Calculations on AuZn2Sn [Cm] with r2SCAN meta-GGA yield a width of hyperbolic range of 0.00 eV and a mean interband ε2 from 800 to 2500 nm of 51.
Calculations on Y4P3S [I4/mmm] with r2SCAN meta-GGA yield a width of hyperbolic range of 0.00 eV and a mean interband ε2 from 800 to 2500 nm of 1.1.
With r2SCAN meta-GGA, we obtain for La4MgAl2 [R-3m] a width of hyperbolic range of 0.00 eV and a mean interband ε2 from 800 to 2500 nm of 36.
With r2SCAN meta-GGA, we obtain for CaRh6Zn5 [Immm] a width of hyperbolic range of 0.00 eV and a mean interband ε2 from 800 to 2500 nm of 27.
Calculations on BaMgSb2 [I4/mmm] with r²SCAN+rVV10 yield a width of hyperbolic range of 1.33 eV and a mean interband ε2 from 800 to 2500 nm of 4.5.
With r2SCAN meta-GGA, we obtain for RuPtGa2 [P4/mmm] a width of hyperbolic range of 0.00 eV and a mean interband ε2 from 800 to 2500 nm of 18.
Calculations on YRh2Sn [I4/mmm] with r2SCAN meta-GGA yield a width of hyperbolic range of 0.11 eV and a mean interband ε2 from 800 to 2500 nm of 18.
Calculations on Ca2MgPd2 [C2/c] with r2SCAN meta-GGA yield a width of hyperbolic range of 0.00 eV and a mean interband ε2 from 800 to 2500 nm of 34.
With r2SCAN meta-GGA, we obtain for BaScPd2 [P4/mmm] a width of hyperbolic range of 0.00 eV and a mean interband ε2 from 800 to 2500 nm of 24.
Calculations on SrAu2Ga [R-3m] with r2SCAN meta-GGA yield a width of hyperbolic range of 0.00 eV and a mean interband ε2 from 800 to 2500 nm of 13.
Calculations on LiTa3B8 [P6/mmm] with r2SCAN meta-GGA yield a width of hyperbolic range of 0.41 eV and a mean interband ε2 from 800 to 2500 nm of 32.
Calculations on Ca3Pd2Zn9 [Immm] with r2SCAN meta-GGA yield a width of hyperbolic range of 0.00 eV and a mean interband ε2 from 800 to 2500 nm of 49.
Calculations on BaPd2InAl [P4/nmm] with r2SCAN meta-GGA yield a width of hyperbolic range of 0.00 eV and a mean interband ε2 from 800 to 2500 nm of 36.
With r2SCAN meta-GGA, we obtain for La4CuAl [P2_1/m] a width of hyperbolic range of 0.00 eV and a mean interband ε2 from 800 to 2500 nm of 50.
Calculations on BaPdZn2 [R-3m] with r2SCAN meta-GGA yield a width of hyperbolic range of 0.00 eV and a mean interband ε2 from 800 to 2500 nm of 30.
With r2SCAN meta-GGA, we obtain for Cu2AgZn3 [P4/mmm] a width of hyperbolic range of 0.00 eV and a mean interband ε2 from 800 to 2500 nm of 12.